Calculated properties

compound; space group; system; theory; result
yttrium scandium indium nitride (Y₂Sc₂InN₅); #160; -1.5% [0001] uniaxial strain; GGA-PBEsol; "hole effective mass (harmonic mean over directions) 0.575 m_e; strain energy per atom 3.018 meV per atom; uniaxial normal stress (compression negative) -4.739 GPa"
H₂O₃Sn₂; #148; -; r²SCAN+D3(BJ); "theoretical density 5.260 g/cm^3; average nearest-neighbour interatomic distance 1.806 Å; unit cell dimension a 9.113 Å; cell parameter along the c axis 15.14 Å"
Cs2TlBiBr6; P4/mmm; P4/mmm order with 67% unlike pairs; PET-OMAD-S (machine-learned potential); cell volume per atom 41 Å³ per atom
tantalum niobium oxide (TaNbO₅); #107; -; r²SCAN; cell volume per atom 19 Å³ per atom